Computed values

r2SCANh predicts that Ga₂Al₄As₃Sb₃ (Pm) has a computed largest Eg near the Fermi energy of 1.261 eV and a computed electronic gap between occupied and empty levels of 1.261 eV.

HSEsol predicts that Y₂S₂Se (Immm) (remark: doubtful) has a hole effective mass mh* harmonically averaged over directions of 0.654 m_e.